Calculated properties

compound & space group & experiment & functional & remark & theoretical E_g [eV] \\
\hline
F3OPa & Cmcm & - & r2SCAN+rVV10 & - & 3.57 \\
Br6Pt5S2 & Immm & - & HSE06 hybrid DFT & - & 1.31 \\
O3SbTa & I-4 & - & HSE06 hybrid DFT & - & 1.57 \\
As3CuLi2Mg3 & P3m1 & - & HSE06 hybrid DFT & - & 1.58 \\
CuNaTe & I4mm & - & an optimally tuned hybrid with spin-orbit coupling & - & 1.99 \\
TlLu3Sc4O12 & Pm & - & an optimally tuned hybrid with spin-orbit coupling & - & 4.30 \\
Bi2Br3CuO2 & Imm2 & - & r2SCANh & - & 0.50 \\
PdSc & Pm-3m & band gap 0 eV (CsCl type, a metal, no gap) & r2SCAN meta-GGA & - & 0.00 \\
FLuO4Y2 & C2/m & - & HSE06 hybrid DFT & - & 4.96 \\
F6TcZn & R-3 & - & r2SCAN meta-GGA & - & 2.57 \\
CuNdS2 & P21/c & - & GGA-PBE & 4f levels left out & 1.07 \\
Cl9P & P-421m & - & r2SCAN+D4 & - & 2.46 \\
CaBi3 & Fm-3m & CaBi3 (Pm-3m): band gap 0 eV (a metal, no gap) & r2SCAN meta-GGA & - & 0.00 \\
Hg4F9 & R-3m & - & HSE06 hybrid DFT & - & 2.10 \\
Cs2Ga2SeTe3 & Imm2 & - & HSE06 hybrid DFT & - & 1.91 \\
N4ThU3 & P4/mmm & - & r2SCAN meta-GGA & - & 0.00 \\